According to DFT (r2SCAN), Sr2Au4Ga3Al intermetallic in P-4m2, tetragonal has a plasma energy ħω_p of 5.06 eV, a Fermi velocity v_F (rms) of 7.19 ×10⁵ m/s, an electrical resistivity times electron MFP of 14.2 ×10⁻¹⁶ Ω m², a plasma frequency along the direction where it is lowest of 3.65 eV, a largest intraband plasma frequency of 5.64 eV and a figure of merit ρλ along the optimal transport axis of 11.2 ×10⁻¹⁶ Ω m².
According to DFT (r2SCAN), La2PdGa10 intermetallic in I4/mmm, tetragonal has a plasma energy ħω_p of 3.36 eV, a Fermi velocity v_F (rms) of 5.74 ×10⁵ m/s, an electrical resistivity times electron MFP of 28.2 ×10⁻¹⁶ Ω m², a plasma frequency along the direction where it is lowest of 2.30 eV, a largest intraband plasma frequency of 3.78 eV and a figure of merit ρλ along the optimal transport axis of 23.3 ×10⁻¹⁶ Ω m².
At the DFT (r2SCAN) level, Pt5Zn2Al intermetallic in Pbam, orthorhombic shows a plasma energy ħω_p of 3.81 eV, a Fermi velocity v_F (rms) of 4.49 ×10⁵ m/s, an electrical resistivity times electron MFP of 17.5 ×10⁻¹⁶ Ω m², a plasma frequency along the direction where it is lowest of 3.32 eV, a largest intraband plasma frequency of 4.25 eV and a figure of merit ρλ along the optimal transport axis of 15.2 ×10⁻¹⁶ Ω m².
According to DFT (r2SCAN), SrIrAlSi2 in I-4m2 has a plasma energy ħω_p of 3.90 eV, a Fermi velocity v_F (rms) of 6.19 ×10⁵ m/s, an electrical resistivity times electron MFP of 20.6 ×10⁻¹⁶ Ω m², a plasma frequency along the direction where it is lowest of 2.73 eV, a largest intraband plasma frequency of 4.37 eV and a figure of merit ρλ along the optimal transport axis of 16.5 ×10⁻¹⁶ Ω m².
At the DFT (r2SCAN) level, NbV2Ga2 intermetallic in P4/mbm, tetragonal shows a plasma energy ħω_p of 2.84 eV, a Fermi velocity v_F (rms) of 3.17 ×10⁵ m/s, an electrical resistivity times electron MFP of 20.6 ×10⁻¹⁶ Ω m², a plasma frequency along the direction where it is lowest of 2.21 eV, a largest intraband plasma frequency of 3.79 eV and a figure of merit ρλ along the optimal transport axis of 12.1 ×10⁻¹⁶ Ω m².
According to DFT (r2SCAN), RhPtAgIn intermetallic in F-43m, cubic has a plasma energy ħω_p of 5.26 eV, a Fermi velocity v_F (rms) of 9.63 ×10⁵ m/s and an electrical resistivity times electron MFP of 17.3 ×10⁻¹⁶ Ω m².
At the DFT (r2SCAN) level, Zr3Al3C in Fd-3m shows a plasma energy ħω_p of 2.12 eV, a Fermi velocity v_F (rms) of 1.94 ×10⁵ m/s and an electrical resistivity times electron MFP of 23.4 ×10⁻¹⁶ Ω m².
At the DFT (r2SCAN) level, La3RuTl in P63/m shows a plasma energy ħω_p of 1.82 eV, a Fermi velocity v_F (rms) of 3.10 ×10⁵ m/s, an electrical resistivity times electron MFP of 51.9 ×10⁻¹⁶ Ω m², a plasma frequency along the direction where it is lowest of 1.71 eV, a largest intraband plasma frequency of 2.02 eV and a figure of merit ρλ along the optimal transport axis of 43.0 ×10⁻¹⁶ Ω m².
According to DFT (r2SCAN), Mo3P (trimolybdenum phosphide) in I-42m, tetragonal has a plasma energy ħω_p of 2.62 eV, a Fermi velocity v_F (rms) of 2.27 ×10⁵ m/s, an electrical resistivity times electron MFP of 17.8 ×10⁻¹⁶ Ω m², a plasma frequency along the direction where it is lowest of 2.45 eV, a largest intraband plasma frequency of 2.94 eV and a figure of merit ρλ along the optimal transport axis of 14.1 ×10⁻¹⁶ Ω m².
According to DFT (r2SCAN), Mg8RuAu2 intermetallic in Immm, orthorhombic has a plasma energy ħω_p of 4.38 eV, a Fermi velocity v_F (rms) of 6.55 ×10⁵ m/s, an electrical resistivity times electron MFP of 17.6 ×10⁻¹⁶ Ω m², a plasma frequency along the direction where it is lowest of 2.78 eV, a largest intraband plasma frequency of 5.33 eV and a figure of merit ρλ along the optimal transport axis of 11.9 ×10⁻¹⁶ Ω m².
At the DFT (r2SCAN) level, Zr3Co8Ga intermetallic in P3m1, trigonal shows a plasma energy ħω_p of 1.29 eV, a Fermi velocity v_F (rms) of 1.07 ×10⁵ m/s, an electrical resistivity times electron MFP of 34.4 ×10⁻¹⁶ Ω m², a plasma frequency along the direction where it is lowest of 0.75 eV, a largest intraband plasma frequency of 1.49 eV and a figure of merit ρλ along the optimal transport axis of 26.4 ×10⁻¹⁶ Ω m².
According to DFT (r2SCAN), palladium indium selenide (Pd17In4Se4) in I4/m, tetragonal has a plasma energy ħω_p of 2.26 eV, a Fermi velocity v_F (rms) of 2.58 ×10⁵ m/s, an electrical resistivity times electron MFP of 27.3 ×10⁻¹⁶ Ω m², a plasma frequency along the direction where it is lowest of 2.00 eV, a largest intraband plasma frequency of 2.71 eV and a figure of merit ρλ along the optimal transport axis of 19.7 ×10⁻¹⁶ Ω m².
At the DFT (r2SCAN) level, Ta4Mo3Cr in P4/mmm shows a plasma energy ħω_p of 6.45 eV, a Fermi velocity v_F (rms) of 5.96 ×10⁵ m/s, an electrical resistivity times electron MFP of 7.74 ×10⁻¹⁶ Ω m², a plasma frequency along the direction where it is lowest of 5.14 eV, a largest intraband plasma frequency of 7.02 eV and a figure of merit ρλ along the optimal transport axis of 6.53 ×10⁻¹⁶ Ω m².
According to r²SCAN+rVV10, strontium indium arsenide (SrInAs) in Pnma, orthorhombic has a plasma energy ħω_p of 1.41 eV, a Fermi velocity v_F (rms) of 3.99 ×10⁵ m/s, an electrical resistivity times electron MFP of 109 ×10⁻¹⁶ Ω m², a plasma frequency along the direction where it is lowest of 1.08 eV, a largest intraband plasma frequency of 1.77 eV and a figure of merit ρλ along the optimal transport axis of 80.1 ×10⁻¹⁶ Ω m².
At the DFT (r2SCAN) level, Zr8C5 in R-3m shows a plasma energy ħω_p of 2.07 eV, a Fermi velocity v_F (rms) of 3.03 ×10⁵ m/s, an electrical resistivity times electron MFP of 38.4 ×10⁻¹⁶ Ω m², a plasma frequency along the direction where it is lowest of 2.00 eV, a largest intraband plasma frequency of 2.10 eV and a figure of merit ρλ along the optimal transport axis of 37.5 ×10⁻¹⁶ Ω m².
According to DFT (r2SCAN), Pd8Ag2Bi intermetallic in C2/m, monoclinic has a plasma energy ħω_p of 3.70 eV, a Fermi velocity v_F (rms) of 4.58 ×10⁵ m/s, an electrical resistivity times electron MFP of 18.3 ×10⁻¹⁶ Ω m², a plasma frequency along the direction where it is lowest of 3.18 eV, a largest intraband plasma frequency of 4.08 eV and a figure of merit ρλ along the optimal transport axis of 15.5 ×10⁻¹⁶ Ω m².
According to DFT (r2SCAN), CaPtSbO6 in P-31c, trigonal has a plasma energy ħω_p of 1.20 eV, a Fermi velocity v_F (rms) of 1.20 ×10⁵ m/s, an electrical resistivity times electron MFP of 43.6 ×10⁻¹⁶ Ω m², a plasma frequency along the direction where it is lowest of 1.18 eV, a largest intraband plasma frequency of 1.21 eV and a figure of merit ρλ along the optimal transport axis of 42.9 ×10⁻¹⁶ Ω m².
According to DFT (r2SCAN), Ba5In2Bi in I4/mcm has a plasma energy ħω_p of 1.68 eV, a Fermi velocity v_F (rms) of 3.07 ×10⁵ m/s, an electrical resistivity times electron MFP of 57.1 ×10⁻¹⁶ Ω m², a plasma frequency along the direction where it is lowest of 1.12 eV, a largest intraband plasma frequency of 1.89 eV and a figure of merit ρλ along the optimal transport axis of 44.6 ×10⁻¹⁶ Ω m².
At the DFT (r2SCAN) level, CaLa3Zn2 intermetallic in P4/mmm, tetragonal shows a plasma energy ħω_p of 2.36 eV, a Fermi velocity v_F (rms) of 3.22 ×10⁵ m/s, an electrical resistivity times electron MFP of 33.5 ×10⁻¹⁶ Ω m², a plasma frequency along the direction where it is lowest of 0.92 eV, a largest intraband plasma frequency of 2.82 eV and a figure of merit ρλ along the optimal transport axis of 24.4 ×10⁻¹⁶ Ω m².
At the DFT (r2SCAN) level, Zr5PtZn4 intermetallic in P4/mmm, tetragonal shows a plasma energy ħω_p of 2.81 eV, a Fermi velocity v_F (rms) of 3.03 ×10⁵ m/s, an electrical resistivity times electron MFP of 20.5 ×10⁻¹⁶ Ω m², a plasma frequency along the direction where it is lowest of 1.82 eV, a largest intraband plasma frequency of 3.19 eV and a figure of merit ρλ along the optimal transport axis of 16.6 ×10⁻¹⁶ Ω m².
According to DFT (r2SCAN), Ag2BiSbSe4 in I-4m2 has a plasma energy ħω_p of 1.21 eV, a Fermi velocity v_F (rms) of 4.57 ×10⁵ m/s, an electrical resistivity times electron MFP of 168 ×10⁻¹⁶ Ω m², a plasma frequency along the direction where it is lowest of 0.55 eV, a largest intraband plasma frequency of 1.43 eV and a figure of merit ρλ along the optimal transport axis of 124 ×10⁻¹⁶ Ω m².
At the DFT (r2SCAN) level, Sc2Ga3 intermetallic in Fdd2, orthorhombic shows a plasma energy ħω_p of 3.13 eV, a Fermi velocity v_F (rms) of 3.23 ×10⁵ m/s, an electrical resistivity times electron MFP of 17.5 ×10⁻¹⁶ Ω m², a plasma frequency along the direction where it is lowest of 2.40 eV, a largest intraband plasma frequency of 3.50 eV and a figure of merit ρλ along the optimal transport axis of 14.3 ×10⁻¹⁶ Ω m².
According to DFT (r2SCAN), Pd3Ag2Au3 intermetallic in Immm, orthorhombic has a plasma energy ħω_p of 5.23 eV, a Fermi velocity v_F (rms) of 8.87 ×10⁵ m/s, an electrical resistivity times electron MFP of 16.7 ×10⁻¹⁶ Ω m², a plasma frequency along the direction where it is lowest of 4.87 eV, a largest intraband plasma frequency of 5.85 eV and a figure of merit ρλ along the optimal transport axis of 13.5 ×10⁻¹⁶ Ω m².
At the DFT (r2SCAN) level, Ca2Ag2Ga intermetallic in Immm, orthorhombic shows a plasma energy ħω_p of 4.42 eV, a Fermi velocity v_F (rms) of 6.65 ×10⁵ m/s, an electrical resistivity times electron MFP of 18.4 ×10⁻¹⁶ Ω m², a plasma frequency along the direction where it is lowest of 2.78 eV, a largest intraband plasma frequency of 5.85 eV and a figure of merit ρλ along the optimal transport axis of 11.7 ×10⁻¹⁶ Ω m².